Calculated properties

At the r2SCAN+rVV10 on r2SCAN geometries level, one impact of a neutral 14 eV Ar atom on (0001) surface of graphite (incidence angle 45° from the surface normal, impact parameters 1.90 and 1.47 Å to two top-layer C atoms, slab at 0 K, at peak force on the projectile) (remark: not checked against measurements; one trajectory, not a mean) shows a potential energy V (zero for the slab at rest with the projectile far away) of 5.02 eV. According to r2SCAN+rVV10 on r2SCAN geometries, one impact of a neutral 25 eV F atom on adsorbate-free Cu(111) (incidence: normal, aim offset: 0.1 Å from the highest Cu, impact parameters: 0.10 Å (Cu, top) and 1.36 Å (Cu, 2.1 Å below top), slab: 0 K, frame: max. force on projectile) (remark: not checked against measurements; the pseudopotentials make the closest collision's repulsion too low; one trajectory, not a mean) has a potential energy V (zero for the slab at rest with the projectile far away) of 18.60 eV. According to RPBE on r2SCAN geometries, one impact of a neutral 5 eV O atom on clean m-HfO₂(1̄11) (incident along the normal, on a line that passes 0.80 Å from O 1.2 Å below the top and 1.59 Å from Hf 1.2 Å below the top, slab at 0 K, at the moment of the greatest force on the projectile) (remark: not checked against measurements; one trajectory, not a mean) has a potential energy V (zero for the slab at rest with the projectile far away) of 3.29 eV. According to r2SCAN+rVV10 on r2SCAN geometries, one impact of a neutral 15 eV He atom on bare W(100) (incident along the normal, on a line that passes 1.16 Å from W at the top and 1.63 Å from W at the top, slab at 0 K, at the moment of the greatest force on the projectile) (remark: not checked against measurements; one trajectory, not a mean) has a potential energy V (zero for the slab at rest with the projectile far away) of 11.63 eV. According to RPBE on r2SCAN geometries, one impact of a neutral 25 eV Ar atom on clean Si₀.₅Ge₀.₅(100) with the p(2×2) buckled-dimer reconstruction (incident along the normal, aimed at a point 0.1 Å from the middle of the widest gap between the top atoms, on a line that passes 0.51 Å from Ge 2.9 Å below the top and 1.52 Å from Ge 4.3 Å below the top, slab at 0 K, at the moment of the greatest force on the projectile) (remark: not checked against measurements; one trajectory, not a mean) has a potential energy V (zero for the slab at rest with the projectile far away) of 16.08 eV. At the HSE06 on r2SCAN geometries level, one impact of a neutral 50 eV Ar atom on initially bare Si(100), with buckled dimers (p(2×2)), after adding 13.5 F per nm² (incident at 75° from the normal, on a line that passes 1.42 Å from F 0.9 Å above the top and 1.69 Å from F 0.3 Å above the top, slab at 0 K, at the moment of the greatest force on the projectile) (remark: not checked against measurements; one trajectory, not a mean) shows a potential energy V (zero for the slab at rest with the projectile far away) of 4.17 eV. At the r2SCAN+rVV10 on r2SCAN geometries level, one impact of a neutral 14.3 eV Xe atom on bare Pt(111) (incident at 45° from the normal, on a line that passes 1.40 Å from Pt at the top and 1.12 Å from Pt at the top, slab at 0 K, at the moment of the greatest force on the projectile) (remark: not checked against measurements; one trajectory, not a mean) shows a potential energy V (zero for the slab at rest with the projectile far away) of 5.05 eV. According to r2SCAN+rVV10 on r2SCAN geometries, one impact of a neutral 25 eV Ar atom on adsorbate-free Mo(110) (incident along the normal, on a line that passes 0.87 Å from Mo at the top and 0.84 Å from Mo 2.1 Å below the top, slab at 0 K, at the moment of the greatest force on the projectile) (remark: not checked against measurements; one trajectory, not a mean) has a potential energy V (zero for the slab at rest with the projectile far away) of 14.49 eV.